Calculations on an O atom (bonded to 1 In and 2 Ga; to 2 In and 2 Ga without the defect; 2.60 Å from the defect) at an O vacancy holding two H (charge 0; as two H on metals; the missing O was bonded to 1 In, 1 Ga and 1 Zn; nearest metals Ga at 1.8 Å, Zn at 1.9 Å, In at 2.2 Å, Ga at 3.2 Å and Ga at 3.5 Å) in amorphous In-Ga-Zn oxide (In:Ga:Zn = 3:2:1) with HSE06 on r²SCAN geometries (remark: such values missed their lab check; a learned potential made the glass) yield a ¹⁷O QCC (C_Q) of 4.43 MHz.
With DFT (r2SCAN), we obtain for an O atom (bonded to 3 Ga at 1.79 to 1.93 Å) in a-GaZnO (Ga:Zn = 5:1) (quenched, defect-free, sample ID 8) (remark: such values missed their lab check; a learned potential made the glass) a ¹⁷O QCC (C_Q) of 5.32 MHz and an EFG tensor asymmetry of 0.57.
With HSE06 on r²SCAN geometries, we obtain for an O atom (bonded to 1 In and 3 Zn; 3.96 Å from the defect) at interstitial H (charge +1; as a hydroxyl; nearest metals Zn at 2.3 Å, Zn at 2.4 Å, In at 2.5 Å, In at 2.7 Å and Zn at 2.9 Å) in amorphous In-Zn oxide (In:Zn = 1:5) (remark: such values missed their lab check; a learned potential made the glass) a ¹⁷O QCC (C_Q) of 2.42 MHz.
With DFT (r2SCAN), we obtain for an O atom (bonded to 1 Ga and 4 Zn at 1.85 to 2.41 Å) in amorphous In-Ga-Zn oxide (In:Ga:Zn = 2:1:3) (defect-free, quenched sample 4) (remark: such values missed their lab check; a learned potential made the glass) a ¹⁷O QCC (C_Q) of -1.56 MHz and an EFG tensor asymmetry of 0.72.
With LAK on r²SCAN geometries, we obtain for an O atom (bonded to 2 Ga and 1 Zn; 3.64 Å from the defect) at interstitial H (charge -1; as a hydroxyl; nearest metals Ga at 2.5 Å, In at 2.7 Å, In at 3.0 Å, Ga at 3.1 Å and Zn at 3.1 Å) in amorphous oxide with a metal composition of In:Ga:Zn = 1:2:1 (remark: such values missed their lab check; a learned potential made the glass; it may ionize in a larger cell; metals trap two of the electrons, and in HSE06 such forms are almost never as stable as charge +1) a ¹⁷O QCC (C_Q) of 4.85 MHz.
With HSE06 on r²SCAN geometries, we obtain for an O atom (bonded to 1 Ga and 2 Zn; 3.25 Å from the defect) at interstitial H (charge -1; as a hydroxyl; nearest metals Zn at 2.2 Å, Zn at 2.3 Å, Zn at 2.4 Å, Zn at 2.5 Å and Zn at 2.8 Å) in a-GaZnO (Ga:Zn = 1:1) (remark: such values missed their lab check; a learned potential made the glass; metals trap two of the electrons; includes a lasting rearrangement of the glass) a ¹⁷O QCC (C_Q) of 4.06 MHz.
With HSE06 on r²SCAN geometries, we obtain for an O atom (bonded to 4 Zn; 2.98 Å from the defect) at an O vacancy holding one H (charge +1; as H on metal; the missing O was bonded to 2 In and 2 Zn; nearest metals Zn at 1.9 Å, Zn at 2.2 Å, In at 2.4 Å, In at 2.4 Å and Zn at 3.1 Å) in a-InZnO (In:Zn = 1:3) (remark: such values missed their lab check; a learned potential made the glass) a ¹⁷O QCC (C_Q) of 1.87 MHz.
Calculations on an O atom (bonded to 1 In, 1 Ga and 2 Zn; 3.06 Å from the defect) at an O vacancy holding one H (charge -1; as H on metal; the missing O was bonded to 2 In and 2 Zn; nearest metals In at 1.6 Å, In at 2.0 Å, Zn at 2.1 Å, Zn at 3.2 Å and Zn at 3.5 Å) in amorphous In-Ga-Zn oxide (In:Ga:Zn = 5:1:3) with HSE06 on r²SCAN geometries (remark: such values missed their lab check; a learned potential made the glass; metals trap two of the electrons, and in HSE06 such forms are almost never as stable as charge +1) yield a ¹⁷O QCC (C_Q) of -3.47 MHz.
With HSE06 on r²SCAN geometries, we obtain for an O atom (bonded to 2 In and 1 Zn; 2.74 Å from the defect) at an O vacancy (charge +2; the missing O was bonded to 2 Ga and 1 Zn; nearest metals Zn at 2.1 Å, Ga at 2.4 Å, Zn at 2.9 Å, Ga at 2.9 Å and In at 3.1 Å) in amorphous InGaZnO4 (remark: such values missed their lab check; a learned potential made the glass) a ¹⁷O QCC (C_Q) of 5.87 MHz.
With HSE06 on r²SCAN geometries, we obtain for an O atom (bonded to 3 In at 2.09 to 2.17 Å) in amorphous oxide with a metal composition of In:Ga:Zn = 3:1:1 (quenched, defect-free, sample ID 6) (remark: such values missed their lab check; a learned potential made the glass) a ¹⁷O QCC (C_Q) of 5.70 MHz.
With LAK on r²SCAN geometries, we obtain for an O atom (bonded to 3 Zn; 1.72 Å from the defect) at interstitial H (charge +1; as a hydroxyl; nearest metals Ga at 2.4 Å, Zn at 2.4 Å, Zn at 2.5 Å, Zn at 2.9 Å and Zn at 3.0 Å) in amorphous Ga-Zn oxide (Ga:Zn = 1:2) (remark: such values missed their lab check; a learned potential made the glass; includes a lasting rearrangement of the glass) a ¹⁷O QCC (C_Q) of 2.63 MHz.
With DFT (r2SCAN), we obtain for an O atom (bonded to 3 Ga at 1.83 to 2.17 Å) in a-InGaO (In:Ga = 1:5) (quenched, defect-free, sample ID 4) (remark: such values missed their lab check; a learned potential made the glass) a ¹⁷O QCC (C_Q) of 4.77 MHz and an EFG tensor asymmetry of 0.82.
Calculations on an O atom (bonded to 2 Ga and 1 Zn; 3.54 Å from the defect) at interstitial H (charge +1; as a hydroxyl; nearest metals Ga at 2.4 Å, Zn at 2.5 Å, Zn at 2.6 Å, Ga at 2.7 Å and Ga at 3.0 Å) in amorphous Ga-Zn oxide (Ga:Zn = 2:1) with HSE06 on r²SCAN geometries (remark: such values missed their lab check; a learned potential made the glass; includes a lasting rearrangement of the glass) yield a ¹⁷O QCC (C_Q) of 6.41 MHz.
Calculations on an O atom (bonded to 1 In, 1 Ga and 1 Zn; 3.14 Å from the defect) at interstitial H (charge -1; as H on metal; nearest metals In at 1.8 Å, In at 2.7 Å, Zn at 2.8 Å, Zn at 2.9 Å and Zn at 3.5 Å) in amorphous oxide with a metal composition of In:Ga:Zn = 2:1:1 with LAK on r²SCAN geometries (remark: such values missed their lab check; a learned potential made the glass; usually not the lowest form at this charge; the sign means little, as η is near 1) yield a ¹⁷O QCC (C_Q) of -4.87 MHz.
Calculations on an O atom (bonded to 1 In, 1 Ga and 2 Zn; 3.08 Å from the defect) at an O vacancy holding two H (charge 0; as two H on metals; the missing O was bonded to 2 In and 2 Zn; nearest metals Zn at 1.8 Å, In at 2.2 Å, In at 2.4 Å, Zn at 2.6 Å and Ga at 3.3 Å) in amorphous oxide with a metal composition of In:Ga:Zn = 1:1:2 with LAK on r²SCAN geometries (remark: such values missed their lab check; a learned potential made the glass) yield a ¹⁷O QCC (C_Q) of -1.52 MHz.
Calculations on an O atom (bonded to 1 In and 2 Ga at 1.79 to 2.08 Å) in amorphous In-Ga oxide (In:Ga = 1:2) (defect-free, quenched sample 7) with DFT (r2SCAN) (remark: such values missed their lab check; a learned potential made the glass) yield a ¹⁷O QCC (C_Q) of 5.42 MHz and an EFG tensor asymmetry of 0.45.